a CdZn₂O₃(010) slab (Imm2, #44) (20.4 Å thick) was studied in revPBE (remark: doubtful: it includes the strain energy of another functional's geometry), where its surface energy σ equals 0.69 J m⁻². Within GGA-PBEsol, a rock-salt ScN(001) slab (18.0 Å thick) (remark: doubtful: it includes the strain energy of another functional's geometry) is found to have a surface energy σ of 1.38 J m⁻². Within r²SCAN, a ScZnInO₄(11-20) slab (R3m, #160) (6.8 Å thick) (remark: doubtful: it includes the strain energy of another functional's geometry) is found to have a surface energy σ of 1.21 J m⁻². a LaY(11-20) slab (R3m, #160) (5.5 Å thick) was studied in r²SCAN, where its surface energy σ equals 0.96 J m⁻². an In₂PBi(11-20) slab (R3m, #160) (6.6 Å thick) was studied in GGA-PBE, where its surface energy σ equals 0.34 J m⁻². Within GGA-PBEsol, a CuO(101) slab (P4₂/mmc, #131) (10.1 Å thick) is found to have a surface energy σ of 0.76 J m⁻². Within DFT-LDA, an ordered Hf₀.₅Ti₀.₅N(010) slab (C2/m, #12) (4.6 Å thick) is found to have a surface energy σ of 3.36 J m⁻². an ordered GaP₀.₅As₀.₅(11-20) slab (P3m1, #156) (5.9 Å thick) was studied in DFT-LDA (remark: doubtful: it includes the strain energy of another functional's geometry), where its surface energy σ equals 0.86 J m⁻². an ordered Sn₀.₅Si₀.₅O₂(010) slab (Cmmm, #65) (12.8 Å thick) was studied in PET-OMAD-S+D3(BJ) (machine-learned potential), where its surface energy σ equals 1.64 J m⁻². an YAlSi(110) slab (Cmcm, #63) (11.1 Å thick) was studied in GGA-PBEsol, where its surface energy σ equals 1.59 J m⁻². Within DFT-LDA, the (11-20) surface of BeMgO2 (P3m1) (7.6 Å film) (remark: doubtful: it includes the strain energy of another functional's geometry) is found to have a surface energy σ of 0.84 J m⁻². Within GGA-PBEsol, a LaCoAl₄(001) slab (Pmma, #51) (13.8 Å thick) is found to have a surface energy σ of 1.26 J m⁻².